Crystal; Space group; Case; Method; Volume [Å³/atom]
In₂GaAlO₆; R3, No. 146; -; GGA-PBEsol; 10.6
ordered Ge₀.₂₅Si₀.₇₅O₂; C2, No. 5; +2% biaxial strain in the (100) plane; PET-OMat-S+D3(BJ) (machine-learned potential); 14.5
Fe₇Ir; P6̄m2, No. 187; at 4 GPa; GGA-PBEsol; 10.3
ordered Sc₀.₅Al₀.₅N; P3m1, No. 156; -; DFT-LDA; 12.0